crystal; space group; case; functional; remark; result
Ga4Al2PSb5; Cm, no. 8; -; DFT-PBEsol; -; mean atomic volume 27.3 A^3/atom
Ba3Hf2InO9; P-3m1, no. 164; substitutional calcium on the barium site (CaBa) (site 1 of 2), 1 in 6; r2SCAN+D3(BJ)-ATM; -; ΔE_sub 0.75 eV
Hf3O; P6322; (11-20) surface, 13.8 Å film; HISS; -; density of states within about 0.2 eV of the Fermi energy 0.452 states/eV per atom
MnGaSn; -; (001) thin film, about 12 Å thick, with Zn for the outermost Sn; DFT-PBEsol; -; "average nearest-neighbor distance 2.554 Å; vertical height h between the lowest and highest atoms 9.097 Å; nearest-neighbor distance between a substituted site and the rest of the film 2.526 Å"
Rh4Ni(001) slab; Immm, no. 71; 19.7 Å film; DFT (LDA); doubtful: it includes the strain energy of another functional's geometry; surface energy σ 3.02 J/m^2
BaSrZnAl; R3m, no. 160; substitutional potassium on the strontium site (KSr), 1 in 7; DFT-r2SCAN; -; ΔE_sub 0.82 eV
FrRbK2Br4; P2/m, no. 10; -; DFT-PBEsol; -; static εr 5.8
URhAl; P-62m, no. 189; substitutional ruthenium on the rhodium site (RuRh) (next to 6 Al and 3 U), 11.1% Ru; DFT-r2SCAN; -; "density of states within about 0.4 eV of the Fermi energy 1.067 states/eV per atom; spin polarisation near the Fermi level 41.84 %; total magnetic moment per cell 19.56 μ_B; largest single-site spin moment (m_max) 2.120 μ_B"
Cs2Zn2STe2(010) slab; C2/m, no. 12; 11.0 Å film; HSEsol; -; electron affinity 2.19 eV
Hf3Zr2SSe9; Cm, no. 8; ultrathin sheet, 1 layer; HSE12; -; calculated band-gap energy 1.53 eV
CsTiSeS2; P-1; (110) surface, 3.4 Å film; HSEsol; doubtful: the k-mesh, or the interpolation on it, may be too coarse; calculated band-gap energy 0.49 eV
NbCr2Se6; -; neutral Se vacancy (next to 1 Cr and 2 Nb) in a sheet, 27-atom cell; DFT (LDA); -; "density of states within about 0.4 eV of the Fermi energy 0.516 states/eV per atom; spin polarisation near the Fermi level 13.91 %; total magnetic moment per cell 9.933 μ_B; largest single-site spin moment (m_max) 2.431 μ_B"
TiAl3-type Pd3In; I4/mmm, no. 139; substitutional rhenium on the palladium site (RePd) (site 2 of 2), 1 in 24; HISS; -; density of states within about 0.4 eV of the Fermi energy 0.347 states/eV per atom
Ga2Se5; C2/m, no. 12; -; DFT (LDA); -; calculated smallest valence-to-conduction band gap at the same k-point 1.335 eV
TiPdNi4; F-43m; neutral Ti-on-Pd antisite, 24-atom cell, from the pure elements; OFR2; doubtful: it includes the strain energy of another functional's geometry; defect formation energy -0.94 eV
Ta2VN3; P-6m2, no. 187; neutral vanadium monovacancy (v_V), 24-atom cell, from the pure elements; mBEEF; doubtful: it includes the strain energy of another functional's geometry; defect formation energy 3.95 eV
Fe4As4SbP3; Cm, no. 8; -; DFT-r2SCAN; -; me* 1.39 mₑ
Zr2InGa2; P4/mbm, no. 127; neutral indium-on-gallium antisite (InGa), 30-atom cell; DFT-PBEsol; -; density of states within about 0.4 eV of the Fermi energy 0.474 states/eV per atom
chalcopyrite BeGeN2(110) slab; -; 4.4 Å film; DFT-r2SCAN; -; VBM depth below vacuum 5.82 eV
TiSiO4; F-43m, no. 216; substitutional vanadium on the silicon site, 1 in 4; DFT-HSE06; -; "calculated widest band gap in the vicinity of the Fermi level 2.464 eV; calculated energy gap between occupied and unoccupied states 1.964 eV; total magnetic moment per cell 1 μ_B; largest single-site spin moment (m_max) 0.690 μ_B"
MgRh4Zn2In; P4/mmm, no. 123; neutral magnesium monovacancy (VMg), 32-atom cell, from the pure elements; BEEF-vdW; -; defect formation energy 3.19 eV
SrTl2SnCl6; R3, no. 146; substitutional bromine on the chlorine site (BrCl) (site 2 of 2), 1 in 18; DFT-r2SCAN; -; "calculated widest band gap in the vicinity of the Fermi level 3.647 eV; calculated energy gap between occupied and unoccupied states 3.647 eV"
cubic BaSnO3; Pm-3m; Ag substituting for Sn, 1 in 7; DFT-r2SCAN; -; "total magnetic moment per cell 1 μ_B; largest single-site spin moment (m_max) 0.384 μ_B"
1T-NbS2; -; substitutional germanium on the niobium site (GeNb), 1 in 9; GFN1-xTB (tight binding); doubtful: it relaxed to a cell whose proportions differ from the given one's by over 8%; density of states within about 0.4 eV of the Fermi energy 0.845 states/eV per atom